Calculated properties

Q: What does RPBE//r²SCAN+rVV10 give for the reaction Mg* + 2 F* + 2 HCOOH(g) → Mg vacancy + Mg(HCOO)2(g) + 2 HF(g) at a top Mg atom (originally bonded to 5 F) on MgF2(110) (1.58 nm^2 surface supercell) (remark: r2SCAN+rVV10 missed its lab check on which materials etch)?
A: The overall reaction energy per atom removed is 3.76 eV.

Q: What does transition-state theory on rev-vdW-DF2//r²SCAN+rVV10 give for the reaction O-H* + Ru(cymene)(chd) → O-Ru(cymene)(chd·H)* (Ru(cymene)(chd) = (1,3-cyclohexadiene)(p-cymene)ruthenium) at a full inhibitor layer of acetic acid (bound by AcOH + OH* → C2H3O2* + H2O; 3.4 per nm²) on amorphous SiO2 with 4.1 OH per nm² (1.45 nm² cell, gas at 10 Pa) (remark: not checked against measurements; no saddle was found; one patch of a glass that a learned potential made; the products lie above the transition state; the slab has a lower form; with estimated vibrations)?
A: The log10 of the forward rate per site in s⁻¹, ignoring the reverse reaction (250 °C) is -16.5.

Task: estimate the RPBE//r²SCAN+rVV10 result for the reaction LaH2* + Cl* + H2(g) → LaH3* + HCl(g) at a top La atom (originally bonded to 8 Cl) on LaCl3(10-10) (1.96 nm^2 surface supercell) (remark: not checked against measurements).
Answer: reaction energy of the ligand's uptake 1.64 eV

Task: estimate the ωB97M-V/C-PCM//B3LYP-D4 result for the aqueous oxidation of the Ge-Ge bond of Ge(SiH3)2(OH)-GeH3 (a cluster model of SiGe) by H2O2 (3 further explicit waters, etchant at 1 mol/L, one-step oxidation) (remark: this method missed its lab check; probably too high, as this functional overestimates saddles with a long O-O bond).
Answer: Gibbs energy of the transition state relative to the separated reactants (2 Ge-O bonds form, Ge-Ge breaks, O-O breaks and 2 H transfers, 25 °C) 160.5 kJ/mol